DFT results

crystal	symmetry	system	theory	remark	result
Pt4AuSn	P21/m	(001) surface, 13.8 Å film	r2SCAN+SOC	-	workfunction 5.1 eV
tetragonal calcium palladium gallium germanide (CaPdGa2Ge)	I4mm, no. 107	-	r2SCAN meta-GGA	-	calculated band gap 0.0 eV
cubic ScNi2 intermetallic	Fd-3m, no. 227	-	mBEEF	-	D(E) averaged from about 0.4 eV below to about 0.4 eV above EF 0.743 states/eV per atom
tetragonal Ti8In intermetallic	I4/mmm, no. 139	-	WC	doubtful: it includes the strain energy of another functional's geometry	E_form -0.1 eV/atom
ilmenite CdSnO3	-	neutral C interstitial, supercell of 40 atoms	r2SCAN meta-GGA	-	maximum host-atom displacement 0.958 Å
RuAl2	I4/mmm	Bi substituting for Al, 1 in 18	DFT (PBEsol)	doubtful: the moment doesn't fit the electron count, so bands are partly filled on this k-mesh	M_tot per cell 1.105 Bohr magnetons; largest on-site spin moment 0.145 Bohr magnetons
orthorhombic MgPb2SSe2 (010) surface	Imm2, no. 44	film thickness 11.8 Å	HSE06 hybrid DFT	-	E_surf 0.1 J m-2
In2GeS	I-42d	(110) surface, 8.5 Å film	SCAN	-	electron affinity χ 3.9 eV
rhombohedral magnesium manganese fluoride (MgMn2F6)	R-3, no. 148	(0001) slab, film thickness 15.2 Å	r2SCAN meta-GGA	-	average nearest-neighbour interatomic distance 1.987 Å; closest atom–atom distance 1.893 Å
monoclinic hafnium titanium tin sulfide (HfTi2SnS8)	P2/m, no. 10	neutral Hf self-interstitial, 24 atoms per supercell, pure elements as reference	rev-vdW-DF2	-	ΔEf -3.3 eV
CdZn7S6Te2	P3m1	I substituting for Te (site 1 of 2), 25% I	DFT (PBEsol)	doubtful	M_tot per cell 0.087 Bohr magnetons; largest on-site spin moment 0.020 Bohr magnetons
orthorhombic MgMnZn6 intermetallic	Amm2, no. 38	(010) slab, film thickness 4.1 Å	BEEF-vdW	doubtful: it includes the strain energy of another functional's geometry	E_surf 1.0 J m-2
NiAgCu2In2	P3m1	-	r2SCAN meta-GGA	-	D(E) averaged from about 0.4 eV below to about 0.4 eV above EF 0.338 states/eV per atom
monoclinic barium vanadium oxide (BaV2O6)	C2/m, no. 12	P replacing O (site 2 of 3), site fraction 1/36	HSE06 hybrid DFT	-	calculated largest Eg near the Fermi energy 2.059 eV; calculated energy gap between occupied and unoccupied states 2.059 eV; M_tot per cell 1 Bohr magnetons; largest on-site spin moment 0.526 Bohr magnetons
HfSn4S9Se	-	neutral missing S atom (site 2 of 9) in a sheet, 30 atoms per supercell, pure elements as reference	r2SCAN meta-GGA	-	ΔEf 2.0 eV
monoclinic cadmium tin zinc oxide (Cd2Sn3ZnO6)	Cm, no. 8	neutral missing Cd atom (4-fold site), 24 atoms per supercell, pure elements as reference	r2SCAN+D3(BJ)	-	ΔEf 2.2 eV
AgSnBi	F-43m	Hg substituting for Ag, 1 in 8	LAK	doubtful: it includes the strain energy of another functional's geometry	substitution energy 0.6 eV
trigonal As2PS6	P-31m, no. 162	-	DFT-LDA	doubtful: it includes the strain energy of another functional's geometry	ΔE_mix vs. P-3m1 AsS2 and P-3m1 PS2 -24.93 meV/atom
Hf2TiGa2	P4/mbm	Si substituting for Ga, 1 in 12	r2SCAN meta-GGA	-	substitution energy -0.7 eV
orthorhombic magnesium zirconium nitride (MgZrN2)	Pnma, no. 62	-	HISS	-	calculated band gap 3.0 eV
monoclinic hafnium zirconium nitride (Hf3Zr2N4)	C2/m, no. 12	(110) slab, film thickness 12.1 Å	HSE06 hybrid DFT	-	workfunction 3.5 eV
Pb4SnSSe4	I4/m	(100) surface, 19.1 Å film	r2SCAN meta-GGA	-	average nearest-neighbour interatomic distance 2.835 Å; separation of the film's two opposite outermost atomic planes 18.29 Å; closest atom–atom distance 2.706 Å
tetragonal rubidium gold carbide (RbAuC2)	P4/mmm, no. 123	Na replacing Rb, site fraction 1/8	PET-OMat-S (machine-learned potential)	-	substitution energy 0.5 eV
monoclinic hafnium tantalum niobium carbide (Hf3Ta4NbC8)	Cm, no. 8	neutral missing Ta atom (site 4 of 4), supercell of 48 atoms	r2SCAN meta-GGA	-	D(E) averaged from about 0.4 eV below to about 0.4 eV above EF 0.250 states/eV per atom
orthorhombic In2MnTeO8	Cmmm, no. 65	Pb replacing In, site fraction 1/4	r2SCAN meta-GGA	-	calculated energy gap between occupied and unoccupied states 0.000 eV
cubic TiNb3CN3	Pm-3m, no. 221	neutral missing N atom, supercell of 32 atoms	SCAN+rVV10	-	D(E) averaged from about 0.4 eV below to about 0.4 eV above EF 0.424 states/eV per atom
Au5Ag2	C2/c	-	EAM (force field)	without LO-TO splitting	ω_max(Γ) 153 cm-1
trigonal LaRhIn intermetallic	P31m, no. 157	neutral La-on-In antisite, supercell of 27 atoms	r2SCAN meta-GGA	-	mean outward relaxation of the nearest neighbours around the defect 0.089 Å; maximum host-atom displacement 0.213 Å
monoclinic zirconium titanium tantalum nitride (Zr3Ti2TaN6)	C2/m, no. 12	-	DFT (PBEsol)	-	θD from the mean sound velocity 687.6 K
trigonal BaRhTeO6	P312, no. 149	-	DFT (PBEsol)	-	S-wave velocity of the polycrystalline material 2.507 km s⁻¹; θD from the mean sound velocity 338.6 K
K16BC15	P2	-	r2SCAN+rVV10	-	largest on-site spin moment 0.166 Bohr magnetons
Ca2AgIn	Pmma	(110) surface, 9.1 Å film	r2SCAN meta-GGA	-	workfunction 3.1 eV